Calculated properties

Q: What does r2SCAN give for the (101) surface of alpha-AlNaH4 (9.0 Å thick layer)?
A: The valence band maximum below the vacuum level is 5.93 eV.

Q: What does AM05 give for a vanadium dopant on a Ta site in Au4Ta [C2/m, no. 12] (1 out of 6) (remark: doubtful: it includes the strain energy of another functional's geometry)?
A: The substitutional energy is -0.24 eV.

Q: What does PBEsol give for the (010) surface of InAgSe2 [Pna21, no. 33] (4.3 Å thick layer)?
A: The surface formation energy is 0.30 J/m^2.

Q: What does r2SCAN+SOC give for the point defect Pt_Pd (site 3 of 5) in Sn3Pd12W [P4/mmm, no. 123] (8.33% Pt substitution)?
A: The electronic density of states near the Fermi level (within about 0.4 eV) is 0.479 states/eV per atom.

Task: estimate the HSE12s result for NbZr2Hf2N5 [I4mm, no. 107].
Answer: electronic density of states near the Fermi level (within about 0.4 eV) 0.249 states/eV per atom

Q: What does r2SCAN+rVV10 give for the point defect Sn_Ta (site 2 of 3) in RhTa5 [P4/mmm, no. 123] (1 out of 20)?
A: The electronic density of states near the Fermi level (within about 0.4 eV) is 0.748 states/eV per atom.

Q: What does HSE06 give for Pb substituting for Rh in Nb3Rh [Pm-3n] (1 in 8)?
A: The electronic density of states near the Fermi level (within about 0.4 eV) is 0.654 states/eV per atom.

Q: What does PBEsol give for a (100)-oriented film of Co2Ge (around 7 angstroms thick, outermost cobalt swapped out for nickel)?
A: The magnetic moment per atom is 0.43 μ_B/atom.

Task: estimate the HSE06 result for the (010) surface of SnNb2Hf [P21/m, no. 11] (3.6 Å thick layer).
Answer: work function 3.53 eV

Task: estimate the PBEsol result for the (11-20) surface of LuCuSi [P63/mmc] (6.1 Å film).
Answer: surface formation energy 1.97 J/m^2

Task: estimate the r2SCAN result for the point defect Sb_Se (site 1 of 2) in Cd7MgSe3Te5 [Cm, no. 8] (1 out of 6).
Answer: lattice constant a 14.92 Å, cell length b 8.951 Å, c-axis lattice parameter 7.856 Å, mean dopant–neighbour distance over the 4 closest atoms 2.783 Å and relative change in volume per atom 1.099 %

Q: What does r2SCAN give for CoPt5Cu4 [P4/mmm]?
A: The electronic density of states near the Fermi level (within about 0.2 eV) is 0.731 states/eV per atom, the spin polarisation near the Fermi level is -18.93 %, the Hill-averaged shear modulus GH is 74.58 GPa, the VRH-averaged elastic modulus E is 200.5 GPa, the elastic stiffness coefficient c11 is 352.9 GPa and the elastic stiffness coefficient c12 is 133.7 GPa.

Q: What does r2SCAN give for the point defect Sn_Al in Al3NiIr2Ti3 [P-62m, no. 189] (1 out of 9)?
A: The electronic density of states near the Fermi level (within about 0.4 eV) is 0.364 states/eV per atom.

Q: What does PET-OMat-S (machine-learned potential) give for Bi2Pd4Sr [I4/mcm, no. 140]?
A: The E_form is -0.49 eV per atom.

Q: What does HSE06 give for GaIrBa2N [P4/mmm, no. 123]?
A: The electronic density of states near the Fermi level (within about 0.4 eV) is 0.504 states/eV per atom.

Q: What does r2SCAN give for the (11-20) surface of MgScS2 [R-3m] (9.0 Å film)?
A: The work function is 2.95 eV.